| compound | space group | case | theory | remark | result |
|---|---|---|---|---|---|
| TaVCN | R-3m | - | r2SCAN | - | computed electronic band gap 0.0 eV |
| ZnTa8 | I4/mmm | - | PET-OMAD-S (machine-learned potential) | - | Hill-averaged shear modulus G_H 38.82 GPa; E_Hill 108.6 GPa; elastic stiffness coefficient c11 201.9 GPa; elastic stiffness coefficient c12 176.8 GPa; elastic stiffness coefficient c13 158.6 GPa; elastic stiffness coefficient c33 222.0 GPa |
| Pt2CrW | Cmmm | - | r2SCAN | not the ground state | density of states within about 0.2 eV of the Fermi energy 0.821 states/eV per atom; mean magnitude of the group velocity on the Fermi surface 3.438 10⁵ m/s; spin polarization near the Fermi level 32.95 %; Hill-averaged shear modulus G_H 123.4 GPa; E_Hill 314.6 GPa; maximum spin magnetic moment on a single atom 3.138 μ_B |
| Ca4Co3Ir3Pb2 | R-3m | - | TASK | - | net magnetization 0.4 μB/atom |
| Ti2WZr2C5 | R3m | - | PET-OMat-S (machine-learned potential) | - | atomic volume 11 Å^3/atom |
| WNb2TaS8 | P-6m2 | - | rev-vdW-DF2 | - | density of states within about 0.4 eV of the Fermi energy 0.532 states/eV per atom |
| BiCuTe3 | Cmc21 | - | vdW-DF3-opt2 | doubtful: the gap is so narrow that the bands may be inverted | harmonic mean of the directional hole effective masses 0.371 m_0 |
| Zn2CaO3 | P3m1 | at 3 GPa | PBEsol | - | electron effective mass m* 0.23 m_0 |
| HfZrN2 | C2/m | - | PET-OMAD-S (machine-learned potential) | - | B_0 254 GPa |
| Ni2La3N3P2 | I4/mmm | - | optB88-vdW | doubtful: it includes the strain energy of another functional's geometry | heat of formation -1.3 eV atom⁻¹ |
| In3Cu4Mn | P3m1 | - | r2SCAN | - | theoretical density 7.952 g/cm³; mean nearest-neighbour distance 2.631 Å; a 3.049 Å; c-axis length 16.95 Å; average nearest-neighbor distance at the 12-coordinate Mn site 2.826 Å |
| C6H9NO4S | P21/c | at 2 GPa | evGW0@r2SCAN | - | computed electronic band gap 6.3 eV |
| InB3P4 | Cm | - | rSCAN | - | density of states within about 0.2 eV of the Fermi energy 0.194 states/eV per atom |
| Zn2CoMn | I4/mmm | at 6 GPa | r2SCAN | - | atomic volume 12 Å^3/atom |
| C2H3N | P21/c | - | r2SCAN+D3(BJ) | - | shortest bond length from C to its first coordination sphere 1.090 Å; first-shell C bond distance (max.) 1.154 Å |
| Al4MgRh5 | P4/mmm | - | PBEsol | - | atomic volume 13 Å^3/atom |